Computed values

We ran optB88-vdW on a neutral Sn vacancy in SnSb2S2Te2 (R3m) (28-atom cell, from the pure elements) (remark: doubtful: it includes the strain energy of another functional's geometry) and found that its energy of formation is 2.03 eV.
When a neutral vacant Ge site (VGe) in CaCl2-type GeO2 (24-atom supercell at -1% equibiaxial strain parallel to (100), Ge-rich growth conditions) is calculated with optB86b-vdW (remark: doubtful: it includes the strain energy of another functional's geometry), the energy of formation is 11.34 eV.
We ran vdW-DF on a neutral vacant Se site (VSe) (next to 3 Ti) in trigonal S2Se2SnTi (P3m1, trigonal) (pure-element reservoirs, 24-atom supercell) (remark: doubtful: it includes the strain energy of another functional's geometry) and found that its energy of formation is 2.16 eV.
When a neutral vacant O site (VO) (site 3 of 5) in monoclinic GeIn2O7Si (Cm, monoclinic) (pure-element reservoirs, 33-atom supercell) is calculated with MACE-MPA-0 (machine-learned potential), the energy of formation is 4.15 eV.
When a neutral vacant N site (VN) (next to 5 Cr and 1 Zr) in orthorhombic Cr2N3Zr (Fmmm, orthorhombic) (pure-element reservoirs, 24-atom supercell) is calculated with DFT (PBEsol), the energy of formation is 1.55 eV.
We ran DFT (PBEsol) on neutral antisite Ti on the Zr sublattice (TiZr) in rhombohedral N2TiZr (R-3m, rhombohedral) (pure-element reservoirs, 28-atom supercell) and found that its energy of formation is 0.11 eV.
We ran MACE-MPA-0 (machine-learned potential) on a neutral vacant Br site (VBr) in rhombohedral AsBrMg2 (R3m, rhombohedral) (pure-element reservoirs, 28-atom supercell) and found that its energy of formation is 3.18 eV.
We ran MACE-MPA-0 (machine-learned potential) on a neutral H interstitial (H_i) in rhombohedral Al2GaO6Sc (R3, rhombohedral) (pure-element reservoirs, 40-atom supercell) and found that its energy of formation is 0.49 eV.
We ran rev-vdW-DF2 on a neutral Zr interstitial in ZrTiS4 (P-3m1) (under +1% of biaxial strain in the (0001) plane, 24-atom cell, from the pure elements) (remark: doubtful: it includes the strain energy of another functional's geometry) and found that its energy of formation is -2.78 eV.
When a neutral vacant Se site (VSe) in tetragonal CuNaSe (P4/nmm, tetragonal) (pure-element reservoirs, 24-atom supercell) is calculated with RPBE (remark: doubtful: it includes the strain energy of another functional's geometry), the energy of formation is 2.76 eV.
When a neutral O interstitial (O_i) in trigonal GeSiSn (P3m1, trigonal) (pure-element reservoirs, 24-atom supercell) is calculated with DFT-LDA (remark: doubtful: it includes the strain energy of another functional's geometry), the energy of formation is -2.48 eV.
We ran MACE-MPA-0 (machine-learned potential) on a neutral vacant O site (VO) (next to 2 Nb) in tetragonal NbO6Sr2Ti (P4/mmm, tetragonal) (pure-element reservoirs, 30-atom supercell) and found that its energy of formation is 5.86 eV.
When a neutral vacant Mg site (VMg) in orthorhombic CaMgSi (Pnma, orthorhombic) (pure-element reservoirs, 24-atom supercell) is calculated with r2SCAN meta-GGA (remark: doubtful: it includes the strain energy of another functional's geometry), the energy of formation is 2.00 eV.
We ran PET-OMat-S (machine-learned potential) on a neutral Cu-on-Au antisite in AuCuAl4 (I422) (24-atom cell, from the pure elements) and found that its energy of formation is 0.22 eV.
We ran DFT (PBEsol) on a neutral vacant Ti site (VTi) in monoclinic HfO4Ti (P21, monoclinic) (pure-element reservoirs, 24-atom supercell) and found that its energy of formation is 14.84 eV.
We ran DFT-LDA on a neutral O interstitial (O_i) in hexagonal MoS2Se2Ti (P-6m2, hexagonal) (pure-element reservoirs, 24-atom supercell) (remark: doubtful: it includes the strain energy of another functional's geometry) and found that its energy of formation is -2.34 eV.
When neutral antisite Ga on the Sc sublattice (GaSc) in monoclinic Al2GaN4Sc (Cm, monoclinic) (pure-element reservoirs, 32-atom supercell) is calculated with PET-OMAD-S (machine-learned potential), the energy of formation is 1.93 eV.
We ran PET-MAD-S 1.6 (machine-learned potential) on a neutral vacant Mo site (VMo) in hexagonal AgC2KMo2 (P-6m2, hexagonal) (pure-element reservoirs, 24-atom supercell) and found that its energy of formation is 2.18 eV.
We ran PET-OMat-S (machine-learned potential) on a neutral H interstitial in Hf3Zr2N5 (R-3m) (30-atom cell, from the pure elements) and found that its energy of formation is 1.25 eV.
We ran SevenNet-0 (machine-learned potential) on a neutral H interstitial (H_i) in GaN (36-atom host supercell, Ga-rich regime) and found that its energy of formation is 1.86 eV.
We ran DFT (PBE) on a neutral Ru-on-Pt antisite in Ru3Pt (Pm-3m) (32-atom cell, Pt-rich) (remark: doubtful) and found that its energy of formation is 0.19 eV.
We ran RPBE on a neutral vacant O site (VO) (site 3 of 3) in orthorhombic O5Ta2 (Pbam, orthorhombic) (28-atom host supercell, O-rich regime) and found that its energy of formation is 6.15 eV.
We ran DFT (PBEsol) on a neutral Pd vacancy in MnP-type PdSi (Pnma) (32-atom cell, Pd-rich) (remark: doubtful: it includes the strain energy of another functional's geometry) and found that its energy of formation is 2.35 eV.
We ran LAK on a neutral Rh-on-Pb antisite (6-fold site) in Rh3Pb2Se2 (R-3m) (28-atom cell, from the pure elements) (remark: doubtful: it includes the strain energy of another functional's geometry) and found that its energy of formation is 1.79 eV.